Task: estimate the r2SCAN meta-GGA result for S at the O position in monoclinic HfO2 (O site (3 × Hf, 2.04–2.14 Å), q = 0).
Answer: Bader charge of Hf (mean over 2 atoms 2.4 Å from the defect's centre) 2.54 e, Bader charge of Hf (one atom 2.5 Å from the defect's centre) 2.58 e, Bader charge of O (one atom 2.7 Å from the defect's centre, the lower in value of 2 sorts there) -1.35 e, Bader charge of O (one atom 2.7 Å from the defect's centre, the higher in value of 2 sorts there) -1.29 e, Bader charge of O (one atom 2.8 Å from the defect's centre, the lower in value of 2 sorts there) -1.35 e and Bader charge of O (one atom 2.8 Å from the defect's centre, the higher in value of 2 sorts there) -1.29 e